Calculated properties

- SrCo4Ge6 (No. 121), (001) facet, film 4.3 angstroms in thickness: HSE density of states within about 0.2 eV of the Fermi level 0.468 states/eV per atom